Computed values

formula, space group, system, theory, remark, result
Cu, Fm-3m, "solute Ga on the (111) surface, hcp-site adsorption of Ga on the 12.4 Å wide terraces of unreconstructed (557), A steps ({100} microfacets), 1 adatom per 7.6 Å of step", PBEsol, -, z − z(unrelaxed terrace) 1.89 Å; d_min(Ga-Cu) 2.44 Å
carbon substituting for oxygen near the interface of amorphous SiO2 on amorphous InGaZnO4, -, "1.2 Å deep in a-SiO2, measured from interface 1", r2SCAN, one site in one model; one charge is only metastable; a nearby site is lower; a lower state of another sort isn't counted; includes a wider rearrangement of the stack; an unsure charge correction; the same calculation in HSE06 missed its lab check, "E(+4/+3) − EV, with EV of amorphous InGaZnO4 2.95 eV"
gas-phase dissociative ionization e⁻ + RuH(hfac)(CO)2 → RuH(hfac)(CO)⁺ + CO + 2 e⁻, -, hfac: hexafluoroacetylacetonato, ωB97M-V//ωB97X-D3(BJ), not checked against measurements; far from the other functionals, 0 K thermochemical limit for the reaction 10.65 eV
"La2O3(0001) (hexagonal, hydroxylated, 10.0 OH/nm²)", -, "N atom (in C6H19N3OTa; bonded to 2 C and Ta; accepting an H bond from O; one of 2 alike) of the adsorbed product of the step O-Ta(NMe2)4* + H2O → O-Ta(NMe2)3(OH)* + HNMe2 (earlier: Ta(NMe2)5 binds at O-H and loses NMe2 as HNMe2), θ = 0.83 nm⁻²", PBEsol ΔSCF on r2SCAN+rVV10 geometries, "not checked against measurements; one of several forms of this termination; the surface is metastable, as it has a lower form; the product may have lower forms; a little less sure, as it converged slowly", "N 1s core-level shift vs. N bonded to 2 C and Ta in gas-phase Ta(NMe2)5, averaged over 5 such atoms -1.53 eV"
Si_C near the 4H-SiC(1-100)/SiO2 interface, -, "0.2 Å from interface 2 in a-SiO2, coordinated by 1 O and 3 Si", HISS, one site in one model; its depth differs with its charge; the same calculation in HSE06 missed its lab check, (+2/+1) charge transition level above the VBM of 4H-SiC 0.32 eV; (+1/0) charge transition level above the VBM of 4H-SiC 0.76 eV
amorphous In-Ga-Zn oxide (In:Ga:Zn = 3:2:1), -, "O atom (bonded to 1 In, 2 Ga and 1 Zn at 1.84 to 2.62 Å), defect-free, quenched sample 3", HSE06 on r2SCAN geometries, "such values missed their lab check; a learned potential made the glass; the sign means little, as η is near 1", ¹⁷O quadrupolar coupling constant C_Q 2.86 MHz
CH3CH(CH3)OH* → CH3C(CH3)OH* + H* on Rh(111) precovered with 9.9 F/nm², -, 1.01 nm² surface supercell, optB88-vdW//rev-vdW-DF2, "the same calculation in rev-vdW-DF2 missed its lab check on clean surfaces' barriers; the barrier may be too high, as the path starts above the reactants' lowest state; only an estimate, as no saddle converged", "intrinsic activation energy of the surface step, from the adsorbed reactant 1.25 eV; difference in gas-referenced transition-state energy between the covered and clean surfaces (covered − clean) -0.44 eV"
"In-Ga-Zn oxide (amorphous, 1:3:2 metal atomic ratio)", -, "Zn atom (bonded to 3 O at 1.83 to 1.99 Å), quenched, defect-free, sample ID 8", HSE06 on r2SCAN geometries, such values missed their lab check; a learned potential made the glass, ⁶⁷Zn C_Q 48.6 MHz
single Cu atom adsorbed at the B step edge (triangular microfacet) of Ag(111), -, -, transition-state theory on RPBE with r2SCAN+rVV10's prefactor, the same calculation in r2SCAN+rVV10 missed its lab check on barriers, per-path rate constant for hopping along the foot of the step at 25 °C 1.8e+08 s⁻¹; per-path rate constant for hopping along the foot of the step at 100 °C 1.2e+09 s⁻¹; per-path rate constant for hopping along the foot of the step at 250 °C 1e+10 s⁻¹; per-path rate constant for hopping along the foot of the step at 400 °C 3.3e+10 s⁻¹
bare Ir(111) surface, -, "surface Ir atom (bonded to 9 Ir, and to N of the adsorbate; 0.1 Å above the adsorbate-free surface's top heavy atom) beside reacted SiH2(NHtBu)2 (split into C8H20N2Si (on Ir) and 2 × H (on Ir)), θ = 0.63 nm⁻²", RPBE ΔSCF on r2SCAN+rVV10 geometries, "its lab check passed, but had no case like this; other products may be lower", "EB(Ir 4f7/2) (EF = 0, calibrated to one experimental line) 60.62 eV; Ir 4f7/2 core-level shift with respect to the substrate line -0.18 eV"
amorphous Ga-Zn mixed oxide with a molar Ga-to-Zn ratio of 1:1, -, "Ga atom (with a share of the trapped electrons; neighbours O at 1.86, 1.93 and 2.02 Å; nearest metal Zn at 2.50 Å; 3.48 Å from the defect) at interstitial H (charge -1; as a hydroxyl; nearest metals Zn at 2.4 Å, Zn at 2.4 Å, Zn at 2.6 Å, Zn at 2.7 Å and Zn at 3.2 Å)", r2SCAN, such values missed their lab check; a learned potential made the glass; metals trap two of the electrons; includes a lasting rearrangement of the glass, C_Q(⁷¹Ga) -29.5 MHz; EFG asymmetry parameter η 0.67
rhombohedral AlLaO3, R-3c, "calcium dopant on a lanthanum site, minimum-energy configuration at every charge state", DD-r2SCAN, "rough, as the host's stress is far from linear; not checked against measurements", "minimum principal component of the elastic dipole tensor, charge state -1, Fermi level at the valence band maximum (positive for expansion) -2.8 eV; median eigenvalue of Pij for q = -1 and EF = Ev (positive = lattice expansion) -2.8 eV; P1 in the -1 charge state for EF = Ev (elastic dipole principal values ordered P1 ≥ P2 ≥ P3, positive for dilatation of the crystal) -2.3 eV"
Bi_Ta substitutional defect in amorphous Ta50N32O18, -, unweighted average over sites, PBEsol on r2SCAN geometries, not checked against measurements; a learned potential made the glass; some hops end in hardly any well; some hops differ from the host atom's; only 2 sites gave a value; sites were chosen for an easy hop of the host's atom, excess activation energy of vacancy-mediated hopping over Ta's own (hop barrier difference less vacancy binding) -1.16 eV
"aqueous SiH2(GeH3)-GeH3 + F⁻ reaction (Si–Ge cleavage, SiGe cluster model)", -, "1 extra explicit H2O, etchant concentration 1 mol/L, stepwise via adduct", ωB97M-V/SMD//B3LYP-D4, "this method missed its lab check; with so few waters the separated reactants lie too high, so the etchant seems too reactive", electronic energy ΔE of the product complex referenced to the free reactants -93.0 kJ mol⁻¹
reaction 2 ScSi(s) + Si2Cl6(g) → 2 ScCl3(s) + 4 Si(s), -, -, rev-vdW-DF2, not checked against measurements, reaction energy (electronic) -5.71 eV; reaction free energy at 200 °C with each gas at 1 bar -4.66 eV; reaction free energy at 300 °C with each gas at 1 bar -4.45 eV; reaction free energy at 400 °C with each gas at 1 bar -4.25 eV
gas-phase ligand exchange between NbH3Cl2 and BH3 to form NbH4Cl and BH2Cl, -, -, collision-limit rate theory on ωB97M-V//ωB97X-D3(BJ), "not checked against measurements; no saddle was found, and the real rate may be far lower; the pair may be trapped as a complex", log10 of an upper limit on the rate constant (cm³ molecule⁻¹ s⁻¹) at 100 °C in the high-pressure limit -23.4; log10 of an upper limit on the rate constant (cm³ molecule⁻¹ s⁻¹) at 200 °C in the high-pressure limit -20.1; log10 of an upper limit on the rate constant (cm³ molecule⁻¹ s⁻¹) at 300 °C in the high-pressure limit -18.0; log10 of an upper limit on the rate constant (cm³ molecule⁻¹ s⁻¹) at 400 °C in the high-pressure limit -16.5
β-Si3N4, P63/m, "B on Si's site next to a vacancy of N, on the N site with 3 Si neighbours at a mean 1.73 Å, net spin 1 μB at charge -1 and 0 μB at charge -2", HSE06 + one-dimensional multiphonon theory, "one charge is never the lowest (negative U); the pair isn't bound at some charges; one vibration describes it poorly; such values missed their lab check badly, and real capture can be far faster", "electron trapping cross-section at 300 K, direct multiphonon mechanism, trap charge -1 before capture 5.7e-23 cm²; electron trapping cross-section at 450 K, direct multiphonon mechanism, trap charge -1 before capture 8.3e-21 cm²; electron trapping coefficient at 300 K via direct multiphonon emission, trap charge state -1 prior to capture 7.9e-16 cm³/s; Eσ for electron capture near 300 K, initial charge state q = -1 0.35 eV"
reaction Ti(CH3)2Cp2* + H* → Ti(CH3)2(Cp)* + CpH* on Si-terminated C54-TiSi2(111) precovered with 13.2 H per nm², -, 1.82 nm² surface supercell, harmonic transition-state theory on rev-vdW-DF2, "this method missed its lab check on clean surfaces' barriers; the surface itself rearranges; the layer rearranges into a lower form than its reference; the layer has a lower arrangement that the search missed; the search may have missed a lower arrangement of the layer; may include a further rebuilding of the surface; only an estimate, as no saddle converged; may be too fast, as any rise to the separated fragments isn't counted", base-10 logarithm of the per-site forward rate constant in s⁻¹ at 200 °C and unit coverages -4.4; base-10 logarithm of the per-site forward rate constant in s⁻¹ at 300 °C and unit coverages -1.2; base-10 logarithm of the per-site forward rate constant in s⁻¹ at 400 °C and unit coverages 1.0
an extra Bi atom in amorphous La2O3, -, mean over cells' lowest sites, r2SCAN+rVV10 on r2SCAN geometries, not checked against measurements; a learned potential made the glass, (3+/+) level relative to the valence band maximum 1.64 eV; (+/-) level relative to the valence band maximum 2.21 eV
GaN, -, "iron dopant on a gallium site paired with a magnesium dopant on a gallium site, charge -1, spin 5/2, about Cs symmetry, nucleus: Ga with 4 N at 1.94 to 1.95 Å, 3.19 Å from the atom with the most spin, mean of 2 alike", DD-PBE0 on HSE06 geometries, -, ⁶⁹Ga quadrupole coupling constant 1.52 MHz; Voronoi spin population of the atom 0.009 electrons
Sn interstitial in a-ZrO2, -, "most stable site in each amorphous cell, cell-averaged", PBEsol on r2SCAN geometries, not checked against measurements; a learned potential made the glass, (4+/2+) level relative to the valence band maximum 1.85 eV; (2+/0) level relative to the valence band maximum 2.93 eV
"Zn at the Mo/TiN coincidence phase boundary, (110) plane of Mo against the N-terminated (111) plane of TiN", -, "areal solute density 1/0.98 nm⁻², commensurate 14:13 surface cells, θ = 0.8°, ε(TiN) = 0.2%, -2.7%", RPBE, "not checked against measurements; an idealized interface, with no sites tried inside the TiN", "E_seg at the most favorable segregation site, relative to a substitutional site in bulk Mo (negative if bound) -0.25 eV"
zinc-blende GaAs, F-43m, "Ir on Ga's site, charge +1, spin 1/2, about C3v symmetry, nucleus: As with 1 Ir at 2.40 Å and 3 Ga at 2.48 Å, 2.4 Å from the atom with the most spin", r2SCAN on HSE06 geometries, sensitive to the k-mesh, Voronoi spin population of the atom 0.154 electrons
gas-phase proton-transfer reaction Pt(OH)Cl(CO)2 + H2O → Pt(OH)2(CO)2 + HCl, -, -, ωB97M-V on a saddle from the learned potential OrbMol-v2, not checked against measurements; DFT didn't confirm this saddle, "TS electronic energy relative to the isolated reactants (singlet surface, step 1 of 2) 58.2 kJ mol⁻¹; TS electronic energy relative to the isolated reactants (singlet surface, step 2 of 2) 55.1 kJ mol⁻¹"
hydroxylated alpha-phase Al2O3 (0001) with 15.3 × 10¹⁴ bridging OH groups per cm², -, "intact adsorbed BuPO3H2, θ = 0.73 nm⁻²", r2SCAN on r2SCAN+rVV10 geometries, -, adsorption-induced vacuum level shift ΔE_vac (relative to the surface without adsorbate) 0.22 eV
amorphous Ga-Zn mixed oxide with a molar Ga-to-Zn ratio of 1:5, -, "Zn atom (bonded to 5 O; 3.64 Å from the defect) at interstitial H (charge -1; as a hydroxyl; nearest metals Zn at 2.5 Å, Zn at 2.5 Å, Zn at 3.3 Å, Zn at 3.4 Å and Zn at 3.6 Å)", HSE06 on r2SCAN geometries, "such values missed their lab check; a learned potential made the glass; it may ionize in a larger cell; metals trap two of the electrons, and in HSE06 such forms are almost never as stable as charge +1", ⁶⁷Zn C_Q -31.2 MHz
aqueous-phase Si-O bond breaking of the silylated oxide or low-k film cluster model Si(CH2CH2CF3)(CH3)2-OSiH3 by HF and H3O⁺ together, -, "1 M pre-complexed etchant, +3 explicit H2O, direct reaction, no adduct formed", LC-ωPBE-D3(BJ)/SMD//B3LYP-D4, this method missed its lab check, activation free energy at 25 °C (largest rise from the reactants or any earlier minimum) 86.2 kJ mol⁻¹; lg(k/s⁻¹) per bond from Eyring theory at 25 °C and c(preassociated etchant) = 1 mol/L -2.3
hydroxylated m-HfO2(-111) with 2.3 terminal and 2.3 bridging OH groups per nm², -, "band of the rock of CH3 bonded to C (mixed with the rock of CH2 bonded to two C; twist of CH2 bonded to two C; one mode per cell) at the reacting site after the step O-H* + Ru(EtCp)(dmpd) → O-Ru(EtCp)* + Hdmpd (dmpd = 2,4-dimethylpentadienyl), 1.3 nm² supercell", rev-vdW-DF2, such values missed their lab check in r2SCAN+rVV10; the product may have lower forms, harmonic wavenumber 1070 cm-1
4H-SiC, -, "sulfur dopant on a carbon site paired with the silicon vacancy, 4H polytype, charge -1, spin 1/2, on the hexagonal site of C and the quasi-cubic site of Si, about C1 symmetry, nucleus: S with 3 Si at 2.16 to 2.18 Å, part of the defect, 3.02 Å from the atom with the most spin", PBEsol on HSE06 geometries, the isotropic part lacks core polarization, isotropic ³³S hyperfine constant 0.38 MHz; anisotropic ³³S hyperfine parameter b (A∥ = a + 2b) 1.28 MHz
the reaction WCl* → W* + Cl* on Si-terminated tetragonal WSi2(112) precovered with 14.5 O per nm², -, 1.24 nm² cell, rev-vdW-DF2, "this method puts whole depositions too far uphill; the surface itself rearranges; the layer rearranges into a higher form than its reference, and a lower one may exist; an adsorbed state may be short-lived; the layer has a lower arrangement that the search missed; may include a further rebuilding of the surface", energy of reaction with all species adsorbed separately -0.80 eV
normal spinel Al2MgO4, -, bromine dopant on an oxygen site, HSE06, this charge state isn't settled, "nearest-neighbour distance dNN of Br (neighbour: O), charge +3 2.47 Å; bromine displacement from the lattice site in the +3 charge state 0.82 Å"
second transition state in the aqueous cleavage of the Si-Si bond of SiF3-SiH3 (a cluster model of silicon) by HF2⁻ with NH4⁺, -, "3 further explicit waters, etchant at 1 mol/L, its parts already together, associative path; at this point: Si-F forms and H transfer", ωB97M-V/SMD//B3LYP-D4, -, Wiberg bond order (WBO) of the silicon–silicon bond to the leaving group 0.88; IAO atomic charge at the Si centre 1.67 e; partial charge on the leaving silicon from intrinsic atomic orbital analysis 0.27 e; Wiberg index for the partially formed Si-F bond 0.15